DFT results

Formula & System & Theory & Remark & Shortest bond from adsorbate H to surface Ru [Å] \\
\hline
AlHMe2 adsorbed on Ru(0001), with a quarter layer of O in hcp hollows (2×2) & coverage 0.99 per nm², intact & rev-vdW-DF2 & partly dissociated, with a bond stretched by over 18%; at best metastable, as a reacted form is lower in r2SCAN+rVV10 & 1.68 \\